Relaxed structures from a DFT study of interstitial O near the interface of monoclinic HfO2(001) on amorphous SiO2

They can include metastable forms and reference structures, such as a clean host or a free molecule. Learned potentials proposed many of the starting structures, and made any amorphous part.

A periodic cell (Hf50O179Si39, charge +2), relaxed in HSE06:
268
Lattice="11.4649 0 0 0.1224 11.5557 0 0 0 26.6217" pbc="T T T"
O 10.503 1.831 0.109
O 0.54 4.079 0.052
O 2.894 8.646 0.091
O 7.958 8.838 0.111
O 3.463 11.327 0.104
O 1.203 6.739 0.219
O 6.164 4.152 0.324
O 2.8 2.298 0.528
O 9.639 5.296 0.523
O 0.605 9.305 0.511
O 7.463 0.268 0.621
O 5.486 7.024 0.747
Hf 5.701 11.401 0.656
Hf 3.576 6.787 0.915
Hf 10.016 9.012 0.96
Hf 0.796 2.228 1.212
Hf 7.771 4.486 1.249
Hf 9.137 0.781 1.396
Hf 4.727 3.193 1.384
Hf 2.415 10.096 1.546
Hf 0.143 5.582 1.566
Hf 6.839 8.002 1.672
O 1.201 0.309 1.791
O 8.314 2.68 1.834
O 3.632 4.918 1.776
O 5.877 9.743 1.912
O 10.641 7.348 2.014
O 5.48 1.461 2.389
O 10.136 10.691 2.413
O 0.921 3.774 2.542
O 7.756 6.167 2.478
O 3.295 8.355 2.577
O 10.832 1.743 2.744
O 8.63 8.665 2.739
O 6.316 4.026 2.839
O 1.665 6.264 2.844
O 3.859 10.959 2.797
O 3.546 2.853 3.233
O 10.327 5.1 3.225
O 8.137 0.539 3.287
O 1.253 9.729 3.275
O 5.89 7.575 3.488
Hf 0.339 11.542 3.643
Hf 7.148 2.279 3.667
Hf 2.631 4.618 3.682
Hf 9.515 6.954 3.69
Hf 4.851 9.351 3.746
Hf 3.97 1.05 4.023
Hf 10.871 3.344 4.139
Hf 1.783 7.929 4.117
Hf 8.666 10.297 4.098
Hf 6.324 5.692 4.16
O 1.941 0.787 4.419
O 8.867 3.005 4.52
O 4.339 5.381 4.508
O 6.665 10.014 4.512
O 11.239 7.545 4.574
O 5.876 1.289 5.07
O 1.309 3.629 5.105
O 8.237 5.88 5.133
O 10.542 10.529 5.062
O 3.656 8.246 5.179
O 11.155 1.445 5.349
O 6.608 3.761 5.394
O 2.083 6.066 5.431
O 8.961 8.334 5.41
O 4.38 10.728 5.359
O 3.604 2.05 5.907
O 1.369 8.966 5.921
O 8.292 11.309 5.943
O 10.507 4.361 5.966
O 5.989 6.635 6.051
Hf 1.6 1.734 6.27
Hf 8.499 3.997 6.327
Hf 10.876 8.604 6.328
Hf 6.29 11.055 6.293
Hf 3.944 6.358 6.363
Hf 9.926 0.396 6.715
Hf 5.311 2.774 6.721
Hf 3.114 9.665 6.735
Hf 0.783 5.051 6.773
Hf 7.797 7.197 6.773
O 6.69 9.039 7.065
O 2.127 11.436 7.053
O 8.976 2.201 7.156
O 4.391 4.554 7.175
O 11.315 6.841 7.252
O 6.197 1.09 7.697
O 1.657 3.353 7.72
O 10.857 10.243 7.664
O 8.606 5.595 7.793
O 4.026 7.951 7.801
O 4.749 10.495 7.929
O 0.112 1.276 7.956
O 7.027 3.618 8.004
O 2.452 5.922 8.053
O 9.338 8.139 8.09
O 7.229 9.922 8.078
O 4.252 2.427 8.542
O 2.007 9.281 8.514
O 8.892 0.094 8.611
O 11.172 4.691 8.633
O 6.667 7.011 8.664
Hf 7.925 1.864 8.898
Hf 1.086 11.095 8.87
Hf 3.316 4.206 8.977
Hf 5.59 8.737 8.962
Hf 10.271 6.479 9.075
Hf 4.676 0.596 9.269
Hf 0.18 2.874 9.37
Hf 7.079 5.184 9.443
Hf 9.378 9.802 9.36
Hf 2.475 7.54 9.458
O 2.708 0.228 9.687
O 9.649 2.444 9.881
O 5.096 4.853 9.901
O 0.542 7.099 9.952
O 11.207 10.116 10.188
O 6.597 0.793 10.288
O 2.026 3.16 10.321
O 7.425 9.004 10.303
O 8.953 5.387 10.443
O 4.425 7.74 10.415
O 0.464 0.959 10.545
O 7.354 3.26 10.529
O 5.186 10.238 10.506
O 2.848 5.591 10.653
O 9.737 7.859 10.792
O 4.343 1.616 11.069
O 2.123 8.851 11.128
O 8.916 10.893 11.163
O 11.259 3.862 11.259
Hf 2.321 1.185 11.54
O 6.716 6.037 11.529
Hf 9.249 3.584 11.586
Hf 6.968 10.705 11.623
Hf 4.703 5.896 11.669
O 7.347 8.67 11.711
Hf 6.112 2.284 11.812
Hf 0.145 8.237 11.755
Hf 10.734 11.525 11.829
Hf 3.865 9.445 11.91
Hf 1.572 4.571 12.041
Hf 8.519 6.854 12.264
O 3.12 11.149 12.376
O 4.987 3.847 12.555
O 1.481 6.858 12.585
O 10.99 9.835 12.701
O 9.621 1.661 12.804
O 7.193 0.754 12.9
O 2.538 2.866 12.851
O 4.014 7.697 13.012
O 0.714 0.626 13.094
O 7.631 3.128 13.053
O 9.338 4.994 13.067
O 5.55 10.48 13.138
O 10.522 7.051 13.198
O 3.285 5.383 13.298
O 4.761 1.567 13.62
Si 3.97 3.062 13.596
O 0.471 4.733 13.646
Si 2.722 6.877 13.621
Si 8.251 1.771 13.689
Si 10.616 5.564 13.949
O 7.993 7.229 14.137
O 1.606 9.822 14.243
Si 5.046 0.036 14.284
Si 0.864 11.298 14.447
O 10.825 11.08 15.05
O 3.839 3.472 15.097
O 2.288 7.422 15.076
O 3.971 10.953 15.104
O 8.195 1.731 15.298
O 6.163 0.281 15.398
O 10.396 5.335 15.522
Si 1.588 8.817 15.536
O 8.946 9.232 15.486
O 1.592 0.448 15.642
Si 8.194 7.789 15.648
O 11.495 8.677 15.907
Si 10.348 9.835 15.994
Si 6.882 1.424 16.275
O 6.747 7.932 16.322
Si 2.917 11.13 16.308
O 5.984 2.772 16.436
Si 4.582 3.603 16.52
O 4.74 5.188 16.738
O 2.394 9.631 16.688
O 9.009 6.939 16.785
Si 10.214 5.889 17.036
O 3.432 0.357 17.545
O 0.102 6.619 17.533
O 10.218 10.348 17.494
O 3.532 3.002 17.567
O 4.573 7.736 17.596
O 7.183 0.806 17.726
Si 6.084 8.332 17.735
Si 4.169 6.188 17.891
O 6.325 9.914 17.861
O 2.584 6.056 18.052
O 9.951 4.749 18.189
Si 3.074 1.702 18.392
O 1.497 1.692 18.683
Si 1.169 6.407 18.729
Si 7.017 11.09 18.731
O 6.665 7.662 19.105
Si 10.051 10.604 19.073
O 4.933 5.689 19.22
O 10.724 0.394 19.437
O 8.457 10.701 19.371
Si 10.683 4.407 19.639
O 1.308 7.74 19.606
O 3.967 1.722 19.712
O 0.628 5.201 19.651
Si 0.369 1.487 19.835
O 11.004 2.859 19.916
O 10.735 9.398 19.91
O 5.926 11.375 19.88
Si 6.127 6.43 20.01
O 7.355 5.438 20.287
Si 0.714 8.934 20.49
O 1.798 10.146 20.453
Si 4.807 0.779 20.707
O 9.779 4.875 20.893
O 1.162 1.025 21.193
O 5.462 6.828 21.443
O 5.829 1.706 21.527
Si 8.312 5.012 21.519
Si 2.171 11.258 21.585
O 3.778 11.553 21.571
O 5.232 4.199 21.977
O 0.542 8.487 22.042
O 7.751 3.592 22.124
Si 6.253 3.002 22.364
Si 5.039 5.71 22.535
O 8.287 6.191 22.654
O 1.684 10.626 23.02
O 3.549 5.82 23.089
Si 0.743 9.332 23.402
O 5.998 5.86 23.83
O 6.073 2.487 23.902
Si 7.403 6.607 23.96
O 10.772 9.786 23.972
O 7.145 8.17 24.245
O 10.156 0.687 24.337
O 11.248 2.977 24.418
O 1.724 4.668 24.363
Si 3.235 5.167 24.541
O 8.284 10.426 24.511
O 3.546 1.43 24.596
O 1.348 8.411 24.59
O 10.729 5.495 24.761
Si 9.816 10.76 24.804
Si 4.824 2.432 24.897
O 4.151 3.887 24.948
Si 0.347 4.35 25.058
Si 11.106 1.608 25.208
O 8.159 6.022 25.277
Si 7.291 9.404 25.288
O 1.144 1.091 25.703
O 3.463 6.215 25.695
O 5.956 10.175 25.728
Si 9.689 6.201 25.763
Si 2.784 1.099 25.985
O 10.156 7.702 26.024
Si 1.397 8.215 26.183
O 5.221 1.826 26.375
O 9.979 10.762 26.43

A periodic cell (Hf50O179Si39, charge +1, net moment 1 μB), relaxed in HSE06:
268
Lattice="11.4649 0 0 0.1224 11.5557 0 0 0 26.6217" pbc="T T T"
O 0.536 4.087 0.046
O 10.51 1.837 0.095
O 2.895 8.647 0.087
O 7.957 8.846 0.11
O 3.469 11.329 0.097
O 1.198 6.743 0.213
O 6.156 4.158 0.31
O 2.795 2.302 0.512
O 9.65 5.303 0.532
O 0.607 9.313 0.504
O 7.47 0.277 0.603
Hf 5.707 11.413 0.66
O 5.472 7.024 0.77
Hf 3.562 6.789 0.938
Hf 10.016 9.023 0.961
Hf 0.797 2.245 1.204
Hf 7.761 4.502 1.24
Hf 9.136 0.803 1.389
Hf 4.729 3.197 1.381
Hf 2.427 10.099 1.542
Hf 0.138 5.6 1.571
Hf 6.835 8.011 1.676
O 1.211 0.32 1.768
O 8.323 2.701 1.813
O 3.619 4.911 1.76
O 5.871 9.751 1.901
O 10.642 7.367 2.011
O 5.479 1.458 2.364
O 10.139 10.704 2.394
O 0.915 3.792 2.531
O 7.754 6.18 2.463
O 3.301 8.365 2.572
O 10.84 1.758 2.73
O 8.629 8.684 2.727
O 6.314 4.028 2.826
O 1.676 6.283 2.829
O 3.86 10.963 2.8
O 3.549 2.858 3.225
O 10.332 5.133 3.228
O 8.149 0.565 3.265
O 1.254 9.739 3.258
O 5.911 7.6 3.506
Hf 0.24 0.002 3.617
Hf 7.152 2.295 3.676
Hf 2.631 4.628 3.679
Hf 9.504 6.985 3.705
Hf 4.855 9.361 3.756
Hf 3.986 1.057 4.017
Hf 10.867 3.377 4.128
Hf 1.775 7.942 4.125
Hf 8.682 10.319 4.084
Hf 6.322 5.697 4.164
O 1.947 0.795 4.409
O 8.871 3.031 4.512
O 4.326 5.402 4.474
O 6.679 10.059 4.48
O 11.227 7.578 4.578
O 5.863 1.328 5.033
O 10.564 10.581 5.04
O 1.312 3.643 5.093
O 8.226 5.942 5.117
O 3.643 8.265 5.164
O 11.171 1.487 5.321
O 6.619 3.783 5.384
O 2.073 6.082 5.415
O 8.96 8.409 5.394
O 4.4 10.731 5.371
O 3.598 2.053 5.894
O 10.506 4.386 5.946
O 1.362 8.991 5.923
O 8.311 11.391 5.895
O 5.959 6.567 6.051
Hf 1.621 1.748 6.27
Hf 8.497 4.065 6.328
Hf 6.313 10.976 6.315
Hf 3.932 6.364 6.368
Hf 10.859 8.622 6.355
Hf 9.976 0.476 6.626
Hf 5.304 2.776 6.694
Hf 3.108 9.666 6.74
Hf 0.792 5.056 6.769
Hf 7.694 7.342 6.778
O 2.117 11.451 7.043
O 4.338 4.538 7.137
O 6.637 9.073 7.069
O 8.946 2.238 7.168
O 11.337 6.845 7.235
O 6.21 1.116 7.657
O 1.648 3.339 7.713
O 10.793 10.313 7.662
O 8.571 5.648 7.773
O 3.981 7.965 7.771
O 0.063 1.283 7.942
O 4.794 10.539 7.949
O 6.98 3.699 7.994
O 2.437 5.912 8.05
O 9.373 8.121 8.046
O 8.074 10.706 8.151
O 4.275 2.444 8.54
O 1.988 9.3 8.509
O 8.746 0.134 8.606
O 11.148 4.671 8.596
O 6.648 7.044 8.665
Hf 7.789 2.051 8.921
Hf 5.629 8.797 8.935
Hf 1.067 11.104 8.87
Hf 3.311 4.208 8.979
Hf 10.246 6.442 9.048
Hf 4.681 0.613 9.289
Hf 0.141 2.872 9.376
Hf 7.08 5.267 9.464
Hf 2.471 7.546 9.454
Hf 9.415 9.602 9.494
O 2.683 0.267 9.657
O 9.584 2.418 9.857
O 5.079 4.914 9.866
O 0.513 7.079 9.947
O 7.386 9.375 9.852
O 6.585 0.878 10.244
O 11.28 10.098 10.22
O 1.998 3.173 10.306
O 8.96 5.37 10.401
O 4.407 7.743 10.385
O 0.435 0.977 10.543
O 7.291 3.338 10.549
O 5.152 10.234 10.525
O 2.819 5.597 10.654
O 9.693 7.916 10.73
O 4.299 1.612 11.074
O 2.107 8.802 11.126
O 8.957 10.921 11.115
O 11.23 3.85 11.246
Hf 2.298 1.198 11.531
O 6.702 6.146 11.527
Hf 9.204 3.618 11.594
Hf 4.688 5.913 11.645
Hf 0.141 8.224 11.746
Hf 7.052 10.439 11.652
Hf 6.104 2.186 11.818
Hf 10.74 11.512 11.844
Hf 3.854 9.451 11.902
Hf 1.54 4.574 12.04
O 3.008 11.121 12.321
O 4.997 3.855 12.496
Hf 8.389 7.016 12.463
O 7.565 8.777 12.463
O 1.456 6.852 12.617
O 10.983 9.806 12.71
O 9.625 1.628 12.794
O 2.532 2.879 12.848
O 7.198 0.655 12.883
O 7.608 3.05 13.035
O 4.005 7.678 12.993
O 0.683 0.624 13.148
O 9.327 4.923 13.099
O 5.439 10.5 13.104
O 10.466 7.039 13.18
O 3.275 5.366 13.289
O 4.777 1.601 13.595
Si 3.981 3.11 13.556
O 0.446 4.742 13.648
Si 2.721 6.862 13.618
Si 8.243 1.688 13.653
Si 10.57 5.55 13.954
Si 5.022 0.055 14.252
O 1.595 9.807 14.27
O 8.054 6.884 14.409
Si 0.816 11.265 14.477
O 3.88 3.498 15.071
O 2.324 7.405 15.086
O 10.774 10.994 15.054
O 3.898 11.077 15.075
O 8.193 1.672 15.27
O 6.128 0.255 15.392
O 10.397 5.355 15.548
Si 1.622 8.796 15.554
O 8.977 9.065 15.558
O 1.49 0.399 15.724
Si 8.229 7.635 15.815
O 11.544 8.635 15.973
Si 10.353 9.75 16.02
Si 6.885 1.39 16.244
Si 2.887 11.138 16.318
O 6.001 2.747 16.43
O 6.775 7.849 16.446
Si 4.607 3.589 16.501
O 2.46 9.605 16.686
O 4.773 5.168 16.768
O 9.039 6.86 17.008
Si 10.264 5.814 17.094
O 3.545 2.981 17.537
O 10.221 10.309 17.508
O 3.404 0.341 17.572
O 0.171 6.524 17.563
O 7.203 0.783 17.702
O 4.578 7.715 17.672
Si 6.085 8.324 17.81
Si 4.213 6.152 17.936
O 6.327 9.908 17.878
O 2.638 5.988 18.138
O 10.027 4.653 18.235
Si 3.08 1.706 18.393
O 1.507 1.729 18.711
Si 7.038 11.089 18.725
Si 1.212 6.349 18.78
Si 10.068 10.587 19.078
O 6.661 7.707 19.204
O 5.005 5.657 19.251
O 10.757 0.373 19.431
O 8.475 10.704 19.38
O 1.322 7.707 19.625
O 3.981 1.73 19.712
Si 10.724 4.366 19.705
O 0.669 5.162 19.729
Si 0.392 1.464 19.86
O 10.754 9.387 19.925
O 5.954 11.391 19.877
O 11.02 2.822 20.023
Si 6.158 6.435 20.062
O 7.4 5.461 20.331
Si 0.732 8.91 20.496
O 1.831 10.11 20.458
Si 4.826 0.784 20.7
O 9.81 4.866 20.943
O 1.192 0.984 21.205
O 5.841 1.71 21.531
O 5.472 6.824 21.485
Si 8.341 5.011 21.561
Si 2.208 11.223 21.586
O 3.81 11.536 21.562
O 5.24 4.197 21.99
O 0.554 8.468 22.049
O 7.762 3.59 22.147
Si 6.262 3.001 22.376
Si 5.044 5.7 22.565
O 8.306 6.181 22.706
O 1.725 10.595 23.023
O 3.551 5.823 23.102
Si 0.757 9.32 23.403
O 6.075 2.485 23.91
O 6.004 5.839 23.859
Si 7.4 6.6 23.995
O 10.79 9.798 23.958
O 10.155 0.691 24.324
O 7.134 8.165 24.257
O 11.253 2.98 24.409
O 1.712 4.688 24.361
O 8.295 10.411 24.494
O 3.547 1.426 24.587
Si 3.225 5.173 24.555
O 1.35 8.397 24.591
O 10.708 5.491 24.758
Si 9.823 10.761 24.794
Si 4.818 2.433 24.896
O 4.139 3.885 24.937
Si 0.337 4.356 25.056
Si 11.111 1.608 25.197
O 8.146 6.025 25.322
Si 7.293 9.411 25.289
O 1.147 1.082 25.68
O 3.463 6.215 25.708
O 5.962 10.191 25.718
Si 9.689 6.208 25.776
Si 2.783 1.097 25.978
O 10.155 7.711 26.016
Si 1.397 8.219 26.185
O 5.218 1.83 26.37
O 9.985 10.766 26.414

A periodic cell (Hf50O179Si39), relaxed in HSE06:
268
Lattice="11.4649 0 0 0.1224 11.5557 0 0 0 26.6217" pbc="T T T"
O 10.501 1.834 0.094
O 0.526 4.079 0.05
O 2.878 8.638 0.101
O 7.938 8.833 0.112
O 3.452 11.318 0.084
O 1.178 6.732 0.205
O 6.146 4.149 0.3
O 2.777 2.291 0.507
O 9.641 5.296 0.529
O 0.589 9.306 0.507
O 7.45 0.265 0.596
Hf 5.684 11.403 0.675
O 5.453 6.996 0.808
Hf 3.538 6.777 0.961
Hf 10 9.014 0.969
Hf 0.783 2.232 1.217
Hf 7.748 4.497 1.235
Hf 9.119 0.794 1.381
Hf 4.72 3.191 1.382
Hf 0.129 5.586 1.583
Hf 2.408 10.099 1.554
O 3.599 4.892 1.748
Hf 6.827 7.993 1.692
O 1.195 0.313 1.774
O 8.313 2.698 1.798
O 5.846 9.724 1.882
O 10.631 7.355 2.001
O 5.467 1.451 2.356
O 10.129 10.698 2.388
O 0.907 3.777 2.538
O 7.751 6.165 2.465
O 3.296 8.358 2.582
O 10.823 1.747 2.731
O 8.625 8.673 2.72
O 6.301 4.017 2.815
O 1.68 6.278 2.816
O 3.86 10.965 2.768
O 8.142 0.569 3.235
O 3.542 2.858 3.224
O 10.336 5.124 3.234
O 1.253 9.738 3.271
O 5.927 7.6 3.537
Hf 0.213 0.001 3.648
Hf 7.152 2.293 3.669
Hf 2.615 4.619 3.69
Hf 9.5 6.975 3.708
Hf 4.845 9.355 3.751
Hf 3.954 1.054 4.016
Hf 1.777 7.933 4.139
Hf 8.68 10.33 4.078
Hf 10.862 3.352 4.153
Hf 6.312 5.674 4.175
O 1.93 0.796 4.401
O 6.668 10.1 4.414
O 8.86 3.034 4.498
O 4.315 5.404 4.456
O 11.227 7.571 4.566
O 5.852 1.313 5.024
O 10.547 10.552 5.041
O 1.309 3.635 5.099
O 8.232 5.939 5.119
O 3.662 8.247 5.175
O 11.154 1.466 5.334
O 4.355 10.745 5.324
O 6.613 3.75 5.366
O 2.07 6.073 5.411
O 8.945 8.396 5.387
O 8.284 11.423 5.837
O 3.596 2.035 5.9
O 1.375 8.966 5.925
O 10.498 4.375 5.952
O 5.976 6.423 6.084
Hf 6.27 11.061 6.219
Hf 1.594 1.731 6.285
Hf 8.484 4.042 6.338
Hf 3.929 6.349 6.379
Hf 10.863 8.615 6.354
Hf 9.899 0.418 6.706
Hf 5.306 2.769 6.718
O 6.164 8.801 6.684
Hf 0.777 5.053 6.786
Hf 7.72 7.315 6.767
Hf 3.121 9.651 6.756
O 2.139 11.439 7.04
O 4.327 4.515 7.132
O 8.986 2.244 7.152
O 11.33 6.843 7.23
O 7.194 9.533 7.401
O 6.198 1.074 7.646
O 10.87 10.279 7.634
O 1.649 3.338 7.714
O 8.563 5.65 7.747
O 3.95 7.926 7.803
O 0.1 1.282 7.948
O 4.804 10.516 7.926
O 7.017 3.629 7.984
O 2.432 5.895 8.044
O 9.395 8.158 8.059
O 8.788 0.052 8.502
O 4.283 2.438 8.546
O 2.001 9.304 8.509
O 11.15 4.691 8.607
O 6.693 7.074 8.647
Hf 7.908 1.869 8.901
Hf 5.67 8.816 8.948
Hf 1.08 11.107 8.872
Hf 3.317 4.205 8.979
Hf 10.248 6.499 9.076
Hf 4.702 0.597 9.285
Hf 0.155 2.885 9.372
Hf 7.104 5.218 9.415
Hf 9.351 9.816 9.38
Hf 2.493 7.549 9.451
O 2.704 0.26 9.661
O 5.101 4.923 9.843
O 9.634 2.414 9.88
O 0.531 7.092 9.931
O 7.4 9.425 9.883
O 6.586 0.844 10.249
O 11.232 10.132 10.192
O 2.015 3.185 10.306
O 8.962 5.352 10.359
O 4.448 7.761 10.383
O 0.467 0.987 10.549
O 7.327 3.3 10.518
O 5.141 10.242 10.514
O 2.845 5.609 10.64
O 9.701 7.888 10.767
O 4.316 1.624 11.065
O 2.111 8.827 11.105
O 8.963 10.964 11.143
O 11.25 3.875 11.246
Hf 2.321 1.214 11.524
O 6.728 6.155 11.512
Hf 9.212 3.63 11.574
Hf 4.724 5.93 11.624
Hf 0.114 8.239 11.724
Hf 7.073 10.438 11.657
Hf 6.13 2.197 11.786
Hf 10.754 11.537 11.831
Hf 3.848 9.473 11.891
Hf 1.551 4.597 12.031
O 3.012 11.142 12.339
Hf 8.414 7.048 12.431
O 5.015 3.868 12.474
O 7.583 8.796 12.518
O 1.466 6.862 12.577
O 11.025 9.838 12.702
O 9.636 1.652 12.8
O 2.545 2.899 12.841
O 7.201 0.681 12.887
O 7.617 3.078 13.027
O 4.009 7.704 12.983
O 9.356 4.954 13.069
O 5.441 10.515 13.097
O 0.685 0.651 13.16
O 10.492 7.077 13.218
O 3.296 5.386 13.272
Si 4 3.128 13.535
O 4.783 1.618 13.591
Si 8.248 1.715 13.644
Si 2.725 6.877 13.587
O 0.47 4.771 13.653
Si 10.585 5.573 13.947
Si 5.025 0.074 14.236
O 1.603 9.818 14.27
O 8.076 6.878 14.405
Si 0.813 11.271 14.468
O 3.904 3.527 15.052
O 2.319 7.406 15.062
O 10.773 10.993 15.056
O 3.905 11.098 15.073
O 8.193 1.696 15.266
O 6.13 0.264 15.386
O 10.399 5.343 15.543
Si 1.628 8.797 15.539
O 8.979 9.066 15.58
O 1.482 0.393 15.731
Si 8.235 7.626 15.803
O 11.554 8.639 15.978
Si 10.36 9.75 16.02
Si 6.889 1.397 16.233
Si 2.887 11.135 16.307
O 6 2.749 16.442
O 6.78 7.839 16.446
Si 4.607 3.591 16.49
O 2.477 9.597 16.675
O 4.774 5.165 16.785
O 9.036 6.851 17.009
Si 10.26 5.806 17.082
O 3.53 2.973 17.51
O 10.237 10.311 17.512
O 3.394 0.33 17.576
O 0.164 6.521 17.564
O 7.21 0.783 17.691
O 4.579 7.714 17.671
Si 6.088 8.32 17.803
Si 4.207 6.154 17.94
O 6.328 9.905 17.874
O 2.631 5.993 18.14
O 10.027 4.646 18.231
Si 3.073 1.703 18.377
O 1.501 1.732 18.709
Si 7.039 11.092 18.711
Si 1.203 6.353 18.778
Si 10.068 10.589 19.077
O 6.654 7.71 19.208
O 4.987 5.667 19.266
O 10.751 0.377 19.441
O 8.472 10.705 19.375
O 1.312 7.711 19.624
O 3.977 1.738 19.696
Si 10.717 4.368 19.703
O 0.66 5.169 19.734
Si 0.391 1.467 19.86
O 10.748 9.393 19.936
O 5.954 11.401 19.863
O 11.021 2.826 20.028
Si 6.146 6.442 20.068
O 7.386 5.463 20.332
Si 0.727 8.913 20.499
O 1.826 10.112 20.455
Si 4.823 0.791 20.683
O 9.796 4.864 20.939
O 1.192 0.987 21.204
O 5.834 1.719 21.518
O 5.466 6.83 21.495
O 3.809 11.539 21.546
Si 8.33 5.014 21.562
Si 2.207 11.225 21.583
O 5.225 4.201 21.988
O 7.748 3.595 22.149
O 0.557 8.47 22.052
Si 6.246 3.005 22.375
Si 5.033 5.702 22.571
O 8.298 6.185 22.703
O 1.728 10.596 23.019
O 3.542 5.831 23.112
Si 0.756 9.325 23.408
O 6.056 2.48 23.903
O 6.001 5.829 23.859
O 10.787 9.808 23.949
Si 7.393 6.599 23.998
O 10.134 0.693 24.327
O 7.116 8.16 24.26
O 11.25 2.976 24.409
O 1.705 4.689 24.367
O 8.286 10.396 24.491
O 3.528 1.428 24.582
Si 3.217 5.178 24.566
O 1.344 8.403 24.597
O 10.7 5.485 24.757
Si 9.811 10.757 24.795
Si 4.801 2.43 24.897
O 4.13 3.885 24.93
Si 0.33 4.352 25.064
Si 11.101 1.603 25.198
O 8.141 6.019 25.318
Si 7.277 9.407 25.297
O 1.132 1.063 25.668
O 3.458 6.219 25.718
O 5.947 10.191 25.713
Si 9.684 6.205 25.778
Si 2.766 1.088 25.974
O 10.14 7.712 26.006
Si 1.383 8.213 26.194
O 5.201 1.824 26.366
O 9.972 10.758 26.412
